Calculated properties

orthorhombic NaGeN (space group Pnma)
functional: optB86b-vdW
magnetic moment per atom: 0.00 μB/atom

trigonal PdSc2Te2 (space group P-3m1)
functional: r²SCAN+rVV10
magnetic moment per atom: 0.00 μB/atom

orthorhombic magnesium aluminate (MgAl2O4) (space group Cmm2)
functional: DFT-HSE06
magnetic moment per atom: 0.00 μB/atom

cubic Sc2FeIr (space group Fm-3m)
functional: DFT-r2SCAN
magnetic moment per atom: 0.00 μB/atom

cubic MgRh2Ga (space group Fm-3m)
functional: DFT-r2SCAN
magnetic moment per atom: 0.00 μB/atom

Nb6GeTe (space group Pm-3)
functional: DFT-r2SCAN
magnetic moment per atom: 0.00 μB/atom

Ba3OTe2 (space group Pnma)
functional: r²SCAN+rVV10
magnetic moment per atom: 0.00 μB/atom

orthorhombic cobalt diselenide
functional: DFT-r2SCAN
magnetic moment per atom: 0.33 μB/atom

tetragonal Li2PrGe2 (space group I4/mmm)
functional: DFT-r2SCAN
remark: 4f moments left out
magnetic moment per atom: 0.00 μB/atom

monoclinic SbTe5 (space group C2)
functional: r²SCAN+D4
magnetic moment per atom: 0.00 μB/atom

rhombohedral CsRbAu (space group R3m)
functional: r²SCAN+rVV10
remark: the magnetic order is undecided
magnetic moment per atom: 0.13 μB/atom

monoclinic MgCrMoO4 (space group C2)
functional: DFT-r2SCAN
magnetic moment per atom: 0.00 μB/atom

orthorhombic CsBa20O20 (space group Cmmm)
functional: r²SCAN+rVV10
magnetic moment per atom: 0.00 μB/atom

monoclinic W3Ni4Pt2 (space group C2/m)
functional: DFT-r2SCAN
magnetic moment per atom: 0.00 μB/atom

rhombohedral TmLuCl6 (space group R-3)
functional: DFT-r2SCAN
remark: 4f moments left out
magnetic moment per atom: 0.00 μB/atom

tetragonal TlAgMgCdSe4 (space group P-42c)
functional: DFT-r2SCAN
magnetic moment per atom: 0.00 μB/atom

LaMgPdGe2 (space group I-4m2)
functional: DFT-r2SCAN
magnetic moment per atom: 0.00 μB/atom

spinel mercury indium sulfide
functional: r²SCAN+rVV10
magnetic moment per atom: 0.00 μB/atom

monoclinic BiCdO2Cl (space group P21/m)
functional: r²SCAN+rVV10
magnetic moment per atom: 0.00 μB/atom

rhombohedral Mo24Se31 (space group R3)
functional: DFT-r2SCAN
remark: the magnetic order is undecided
magnetic moment per atom: 0.04 μB/atom

hexagonal lanthanum oxysulfide
functional: DFT-r2SCAN
magnetic moment per atom: 0.00 μB/atom

orthorhombic SnGe3O8 (space group Immm)
functional: DFT-r2SCAN
magnetic moment per atom: 0.00 μB/atom

monoclinic Ni2SiP (space group P21/m)
functional: DFT-r2SCAN
magnetic moment per atom: 0.00 μB/atom

monoclinic BaSr7Cu4(NO4)(AsO4)7 (space group Pm)
functional: r²SCAN+U
magnetic moment per atom: 0.00 μB/atom

uvarovite (Ca3Cr2Si3O12)
functional: r²SCAN+U
magnetic moment per atom: 0.00 μB/atom

triclinic Sb3AsS4Br3Cl (space group P1)
functional: DFT-r2SCAN
magnetic moment per atom: 0.00 μB/atom

monoclinic Be2Te3O8 (space group C2/c)
functional: DFT-r2SCAN
magnetic moment per atom: 0.00 μB/atom

spinel zinc ferrite (space group Fd-3m)
functional: DFT-HSE06
magnetic moment per atom: 1.43 μB/atom

tetragonal Cs2Ni(CN)4 (space group I4/mcm)
functional: DFT-r2SCAN
magnetic moment per atom: 0.00 μB/atom

hexagonal Hf3Bi2N2 (space group P63/mmc)
functional: DFT-r2SCAN
magnetic moment per atom: 0.00 μB/atom

orthorhombic gadolinium oxycarbonate (Gd2O2(CO3)) (space group Cmcm)
functional: DFT-r2SCAN
magnetic moment per atom: 0.00 μB/atom

hexagonal TiCoGe (space group P-62m)
functional: DFT-r2SCAN
magnetic moment per atom: 0.00 μB/atom